DFT results

Compound	Symmetry	System	Functional	Result
MgSc2HfO6	R-3, No. 148	-	PET-OMAD-S (machine-learned potential)	bulk modulus 123 GPa
Sr3Sc2O7	I4/mmm	on the lattice of Ba3Sc2O7	r²SCAN+rVV10	density of states within about 0.4 eV of the Fermi energy 0.965 states/eV per atom